Calculated properties

| formula | case | method | surface formation energy [J m⁻²] |
|---|---|---|---|
| hcp yttrium (10$\bar{1}$1) | film thickness 13.6 Å | PBEsol | 1.1 |